{"formula": "Ta₃Nb₂CrC₆", "sg": "P3m1", "case": "-4.5% uniaxial strain along [1-100]", "xc": "PET-OMat-S (machine-learned potential)", "energy relative to the unstrained cell [meV/atom]": 28.41, "uniaxial stress, positive in tension [GPa]": -19.09}
{"formula": "SnGe3Se2Te2", "sg": "R3m", "case": "-2.25% uniaxial strain along [1-100], other dimensions held", "xc": "rev-vdW-DF2", "energy relative to the unstrained cell [meV/atom]": 4.170, "uniaxial stress, positive in tension [GPa]": -2.211}
{"formula": "TaAlSi", "sg": "P2₁/m", "case": "+0.75% biaxial strain in the (010) plane", "xc": "CHGNet 0.3.0 (machine-learned potential)", "energy relative to the unstrained cell [meV/atom]": 0.526, "mean in-plane stress, positive in tension [GPa]": 0.752}
{"formula": "InGa₄AlP₆", "sg": "Pmm2", "case": "+3% uniaxial strain along [001], other dimensions held", "xc": "GFN1-xTB (tight binding)", "energy relative to the unstrained cell [meV/atom]": 6.548, "uniaxial stress, positive in tension [GPa]": 3.038}
{"formula": "ZrAu3", "sg": "Pmmn", "case": "+3% biaxial strain in the (010) plane, other dimensions held", "xc": "MACE-MPA-0 (machine-learned potential)", "energy relative to the unstrained cell [meV/atom]": 31.89, "mean in-plane stress, positive in tension [GPa]": 8.402}
{"formula": "MgCd₄S₄Te", "sg": "R3m", "case": "+2.4% uniaxial strain along [0001], other dimensions held", "xc": "r2SCAN", "energy relative to the unstrained cell [meV/atom]": 4.138, "uniaxial stress, positive in tension [GPa]": 2.061}
{"formula": "rock-salt CdS", "sg": "Fm-3m", "case": "+2.4% biaxial strain in the (111) plane", "xc": "PBEsol", "energy relative to the unstrained cell [meV/atom]": 9.134, "mean in-plane stress, positive in tension [GPa]": 3.025}
{"formula": "Ag7Al3", "sg": "C2/m", "case": "+0.75% shear strain between [001] and [010]", "xc": "PBEsol", "energy relative to the unstrained cell [meV/atom]": 0.176, "shear stress [GPa]": 0.467}
{"formula": "Zr6MoWN12", "sg": "Cm", "case": "+1% uniaxial strain along [010]", "xc": "r2SCAN", "energy relative to the unstrained cell [meV/atom]": 1.201, "uniaxial stress, positive in tension [GPa]": 3.312}
{"formula": "In₄Se₃", "sg": "Pnnm", "case": "+1.8% shear strain between [010] and [001]", "xc": "PBEsol", "energy relative to the unstrained cell [meV/atom]": 0.804, "shear stress [GPa]": 0.530}
{"formula": "Ag4Al3", "sg": "I4mm", "case": "+2.4% biaxial strain in the (001) plane, other dimensions held", "xc": "PBEsol", "energy relative to the unstrained cell [meV/atom]": 12.14, "mean in-plane stress, positive in tension [GPa]": 4.603}
{"formula": "Li₂SiO₃", "sg": "Cmc2₁", "case": "+3.6% uniaxial strain along [010]", "xc": "LDA", "energy relative to the unstrained cell [meV/atom]": 4.250, "uniaxial stress, positive in tension [GPa]": 3.975}
{"formula": "AgZnGaS3", "sg": "Cm", "case": "+1% biaxial strain in the (001) plane", "xc": "r2SCAN", "energy relative to the unstrained cell [meV/atom]": 1.111, "mean in-plane stress, positive in tension [GPa]": 0.897}
{"formula": "rhombohedral graphite (C)", "sg": "R3̄m", "case": "-0.75% uniaxial strain along [11-20]", "xc": "LDA", "energy relative to the unstrained cell [meV/atom]": 2.114, "uniaxial stress, positive in tension [GPa]": -8.319}
{"formula": "corundum-type In₂O₃", "sg": "R3̄c", "case": "+4.5% shear strain between [1-100] and [11-20]", "xc": "PBEsol", "energy relative to the unstrained cell [meV/atom]": 5.343, "shear stress [GPa]": 2.950}
{"formula": "Ta6W5Nb", "sg": "Immm", "case": "-1.5% biaxial strain in the (001) plane", "xc": "PBEsol", "remark": "doubtful", "energy relative to the unstrained cell [meV/atom]": 8.061}
{"formula": "Ti₂Sn₃S₅Se₅", "sg": "Cm", "case": "+4.5% biaxial strain in the (001) plane, other dimensions held", "xc": "rev-vdW-DF2", "energy relative to the unstrained cell [meV/atom]": 35.97, "mean in-plane stress, positive in tension [GPa]": 5.092}
{"formula": "MoFe₄Au", "sg": "F4̄3m", "case": "-2% biaxial strain in the (001) plane", "xc": "MACE-MPA-0 (machine-learned potential)", "energy relative to the unstrained cell [meV/atom]": 10.21, "mean in-plane stress, positive in tension [GPa]": -6.652}
{"formula": "CoPtNi6Si8", "sg": "Pm", "case": "-3% biaxial strain in the (001) plane", "xc": "r2SCAN", "remark": "doubtful", "energy relative to the unstrained cell [meV/atom]": 18.34}
{"formula": "scheelite-type YVO4", "sg": "I41/a", "case": "+2.4% biaxial strain in the (100) plane, other dimensions held", "xc": "HSE06", "remark": "doubtful: two programs disagree under PBEsol", "energy relative to the unstrained cell [meV/atom]": 12.82}
{"formula": "HfZr3Mo2Si4", "sg": "Amm2", "case": "+2% biaxial strain in the (001) plane", "xc": "PET-OMAD-S (machine-learned potential)", "energy relative to the unstrained cell [meV/atom]": 11.81, "mean in-plane stress, positive in tension [GPa]": 5.554}
{"formula": "BaZrO₃", "sg": "I4/mcm", "case": "+6.75% shear strain between [100] and [001]", "xc": "WC", "energy relative to the unstrained cell [meV/atom]": 17.51, "shear stress [GPa]": 5.821}
{"formula": "BaCaTi₂O₆", "sg": "Pmm2", "case": "+2.4% biaxial strain in the (100) plane, other dimensions held", "xc": "rigid-ion Morse (force field)", "remark": "doubtful", "energy relative to the unstrained cell [meV/atom]": 15.19, "mean in-plane stress, positive in tension [GPa]": 7.832}
{"formula": "K2In2S3Te", "sg": "C2", "case": "-1% biaxial strain in the (010) plane", "xc": "r2SCAN", "energy relative to the unstrained cell [meV/atom]": 0.919, "mean in-plane stress, positive in tension [GPa]": -0.426}
{"formula": "Ba₂TiSnO₆", "sg": "P4/mmm", "case": "+1.5% uniaxial strain along [001], other dimensions held", "xc": "r2SCAN", "energy relative to the unstrained cell [meV/atom]": 2.371, "uniaxial stress, positive in tension [GPa]": 4.253}
{"formula": "pyrite PdSe₂", "case": "+1% uniaxial strain along [010]", "xc": "TM", "energy relative to the unstrained cell [meV/atom]": 0.109, "uniaxial stress, positive in tension [GPa]": 0.209}
{"formula": "CuAlSSe", "sg": "I212121", "case": "+2% biaxial strain in the (010) plane", "xc": "PBEsol", "remark": "doubtful: it relaxed to a cell whose proportions differ from the given one's by over 8%", "energy relative to the unstrained cell [meV/atom]": 4.279, "mean in-plane stress, positive in tension [GPa]": 1.752}
{"formula": "Cu₂NbVO₆", "sg": "R3", "case": "-4.5% uniaxial strain along [0001]", "xc": "SevenNet-l3i5+D3(BJ) (machine-learned potential)", "energy relative to the unstrained cell [meV/atom]": 8.017, "uniaxial stress, positive in tension [GPa]": -5.308}
{"formula": "Pb₄SSe₂Te", "sg": "C2/m", "case": "+1.5% biaxial strain in the (001) plane, other dimensions held", "xc": "PBEsol", "energy relative to the unstrained cell [meV/atom]": 5.020, "mean in-plane stress, positive in tension [GPa]": 1.829}
{"formula": "D1a MoNi₄", "case": "-1% biaxial strain in the (110) plane", "xc": "PET-OMAD-S (machine-learned potential)", "energy relative to the unstrained cell [meV/atom]": 2.434, "mean in-plane stress, positive in tension [GPa]": -3.495}
{"formula": "SiSn", "sg": "P-3m1", "case": "-1% uniaxial strain along [11-20]", "xc": "GFN1-xTB (tight binding)", "energy relative to the unstrained cell [meV/atom]": 0.454, "uniaxial stress, positive in tension [GPa]": -0.592}
{"formula": "Ir5CuAl4", "sg": "P4/mmm", "case": "-1.5% biaxial strain in the (001) plane", "xc": "MACE-MPA-0 (machine-learned potential)", "energy relative to the unstrained cell [meV/atom]": 6.568, "mean in-plane stress, positive in tension [GPa]": -5.090}